Crystal & Case & Functional & Remark & Result \\
\hline
α-cristobalite SiO2(101) with 4.9 single silanols per nm² & band of the bend of OH bonded to Hf and Si (one mode per cell) at the reacting site after the step O-H* + HfI4 → O-HfI3* + HI, 1.6 nm² cell & DFT-PBEsol & such values missed their lab check in r2SCAN+rVV10; the product may have lower forms & harm. freq. 1176 cm^-1 \\
hydroxylated ($\bar{1}$11)-oriented monoclinic HfO$_{2}$ surface with 2.3 × 10¹⁴ terminal and 2.3 × 10¹⁴ bridging OH per cm² & band of the Mo-C stretch of C bonded to Mo and O (mixed with the skeletal bend at C bonded to Mo and O; the lower in wavenumber of 2 such; one mode per cell) at the reacting site after the step Mo(CO)6 → Mo(CO)5* + CO, A$_{cell}$ = 1.3 nm² & DFT-PBEsol & such values missed their lab check in r2SCAN+rVV10; the product may have lower forms & harm. freq. 393 cm^-1 \\
H–Si(100)(2×1) with one Si–H bond per dimer atom & band of the bend of SiH bonded to three Si (6 modes per cell) at the reacting site after the step Si-H* + Mo(NtBu)2(NMe2)2 → Si-Mo(NtBu)2(NMe2)* + HNMe2, A$_{cell}$ = 1.2 nm² & rev-vdW-DF2 & the product may have lower forms & intensity-weighted band centre (harmonic) 603 cm^-1 \\